cubic perovskite CsCaBr3 (space group Pm-3m)
functional: PBEsol
Poisson's ratio (Hill): 0.274
longitudinal wave velocity of the polycrystalline aggregate: 3.164 km s⁻¹
polycrystalline transverse sound velocity: 1.765 km s⁻¹
Debye characteristic temperature from elastic data: 177.2 K

HfO6SnZn2 (space group R3, No. 146)
functional: r2SCAN
electron effective mass m*: 0.32 mₑ

Pt2SiSn (space group Pmn21, No. 31)
functional: rev-vdW-DF2
mean atomic volume: 18 Å3/atom

B20 GeRu (space group P213, No. 198), +2% (111) biaxial strain, out-of-plane dimension fixed
functional: PBE
ΔE vs. the undeformed cell: 13.31 meV atom⁻¹
mean in-plane stress (negative in compression): 7.456 GPa

SrRuO3 (space group I4/mcm), +2% uniaxial strain along [001]
functional: PBE
⟨ε_⊥⟩: -0.580 %

NbO4V (space group Cmmm, No. 65)
functional: CHGNet 0.3.0 (machine-learned potential)
mean atomic volume: 12 Å3/atom

TiCu (space group R-3m)
functional: LDA
remark: without LO-TO splitting
highest Γ-point phonon frequency: 259 cm-1

As2Ni7P2Sm3 (space group C2/m, No. 12)
functional: PBE
length of lattice vector a: 14.99 angstrom
unit-cell edge length b: 3.940 angstrom
unit-cell parameter c: 9.087 angstrom
interaxial angle β in the conventional cell: 127.3 degrees